Computed values

r2SCAN meta-GGA gives the (001) facet of KMo2O8Pr (C2/c, #15) (remark: 4f levels left out) an ionisation energy of 7.1 eV.
r2SCAN meta-GGA gives a neutral N vacancy in Ti4ZnN2 (P63/mmc) a total magnetic moment difference (cell with one vacancy minus perfect cell) of 1.97 μ_B.